Calculated properties

a learned potential, which relaxed it where DFT didn't gives Ba2InN in P2_1/m a relaxed volume (MLIP only) of 28.52 Å3/atom, a formation energy after relaxation with a machine-learned potential only of -0.496 eV/atom and an energy relative to competing phases after MLIP-only relaxation of 48 meV/atom.
a learned potential, which relaxed it where DFT didn't predicts that Sc3Te8 in R-3 has a relaxed volume (MLIP only) of 30.72 Å3/atom, a formation energy after relaxation with a machine-learned potential only of -0.854 eV/atom and an energy relative to competing phases after MLIP-only relaxation of 110 meV/atom.